Cd2 Mg1 S1 Te2 (space group C2) by DFT (PBEsol) -> V/N 27.0 Å^3/atom
Ga1 H2 K1 (space group Cmcm) by PET-OMAD-S (machine-learned potential) -> lowest zone-centre optic mode frequency (negative when imaginary) 90.59 cm⁻¹
γ′-Ni3Al (space group Pm-3m), -0.8% biaxial strain in the (001) plane by EAM (force field) -> strain energy 0.772 meV per atom, mean in-plane stress (negative in compression) -1.395 GPa
Hg4 S1 Te3 (space group R3m), on the lattice of Cd4STe3 by MGGAC -> DOS within ~0.2 eV of E_F 0.030 states/eV per atom